RPBE//rev-vdW-DF2 gives MoH2(EtCp)2 adsorbed on Mo(110) (remark: the same calculation in rev-vdW-DF2 missed its lab check) an Ead (negative = bound) of -2.17 eV and an energy of formation from Mo(s), CH₄(g) and H₂(g) of 13.96 eV.